copper(II) niobate [P-1] / r²SCAN shifted to the HSE06 gap / refractive index n (λ → ∞): 2.10 / ε_∞: 4.40 / index of refraction at 589 nm: 2.15 / birefringence Δn at long wavelengths: 0.268 / birefringence at a wavelength of 589 nm: 0.295 / Abbe's number: 29
K4B10O15(OH)4 [C2/c] / r²SCAN shifted to the HSE06 gap / refractive index n (λ → ∞): 1.53 / ε_∞: 2.33 / index of refraction at 589 nm: 1.54 / birefringence Δn at long wavelengths: 0.042 / birefringence at a wavelength of 589 nm: 0.043 / Abbe's number: 87
NH4SbF6 [C2/c] / r²SCAN+rVV10 shifted to the HSE06 gap / refractive index n (λ → ∞): 1.45 / ε_∞: 2.09 / index of refraction at 589 nm: 1.45 / birefringence Δn at long wavelengths: 0.008 / birefringence at a wavelength of 589 nm: 0.009 / Abbe's number: 92
TlNpH2Br8 [P-1] / r²SCAN+rVV10 shifted to the HSE06 gap / refractive index n (λ → ∞): 2.07 / ε_∞: 4.26 / index of refraction at 589 nm: 2.34 / birefringence Δn at long wavelengths: 0.132 / birefringence at a wavelength of 589 nm: 0.220 / direct optical absorption onset E_onset at 1 μm⁻¹: 1.77 eV